Simulation summary

Compound  Symmetry  System  Method  Total spin population on the Al atoms [electrons]  Total spin population on the Ga atoms [electrons]  Total spin population on the N atoms [electrons]  Total spin population on the Zn atoms [electrons]
wurtzite AlN  P6_3mc  Zn_Al-Ga_Al complex, Q = 0, S = 1/2, point group ~Cs  HSE06 hybrid DFT  0.00  0.00  0.95  0.05